Simulation summary

IrCoSi (Pm); PBEsol; density of states within about 0.4 eV of the Fermi level: 0.758 states/eV per atom; spin polarisation near the Fermi level: -3.10 %; largest spin moment on one atom: 0.543 μB
WVO4 (Cmmm), spins ferromagnetic; PBEsol; density of states within about 0.4 eV of the Fermi level: 0.519 states/eV per atom; spin polarisation near the Fermi level: 41.57 %; largest spin moment on one atom: 1.602 μB
NaW2O4 (Fd-3m); PBE (remark: doubtful: the cells may be in different spin or electronic states, so their differences needn't come from the stated change); density of states within about 0.4 eV of the Fermi level: 0.677 states/eV per atom
TaNb3N4 (Pmm2); TPSS; density of states within about 0.4 eV of the Fermi level: 0.101 states/eV per atom